| crystal | space group | case | method | remark | result |
|---|---|---|---|---|---|
| PbGe$_{2}$Cl$_{6}$ | C2/m, #12 | - | DFT-PBEsol | - | average electron effective mass 0.51 m_e |
| B3 BeS | - | uniaxially strained by -1% along [001] | PET-OMat-S (machine-learned potential) | without LO-TO splitting | highest-frequency Γ mode without LO–TO splitting 560 cm⁻¹ |
| Hf-Sn compound Hf$_{2}$Sn | P6$_{3}$/mmc, #194 | - | r²SCAN+SOC | - | mean atomic volume 21.3 Å^3/atom |
| GeSiO4 | Cmmm | -1% biaxial strain in the (001) plane | BLYP+D3 | - | theoretical energy band gap 3.16 eV |
| rubidium manganese iodide Rb$_{2}$MnI$_{4}$ | I4/mmm, #139 | (001) biaxial strain, ε = -0.75% | DFT (r2SCAN) | - | magnetization M 0.00 Bohr magnetons per atom |
| Y4ScAlN6 | C2/m | - | PET-OMat-S+D3(BJ) (machine-learned potential) | doubtful: the cell and its end members may not have kept one structure | mixing enthalpy with respect to Immm Y$_{2}$ScN$_{3}$ and Immm Y$_{2}$AlN$_{3}$ 17.41 meV atom⁻¹ |
| silver mercury bismuth fluoride AgHgBiF$_{6}$ | P3, #143 | - | DFT-PBEsol | - | theoretical energy band gap 1.76 eV |
| V-Pd compound V$_{3}$Pd$_{2}$ | I4/mmm, #139 | - | PET-MAD-S 1.6 (machine-learned potential) | - | C$_{44}$ 66.07 GPa; isotropic Poisson ratio (VRH) 0.354; longitudinal sound velocity v$_{l}$ (polycrystalline) 5.233 km/s; transverse acoustic velocity v$_{T}$ in polycrystalline form 2.490 km/s; Debye temperature Θ$_{D}$ from the average sound velocity 346.6 K |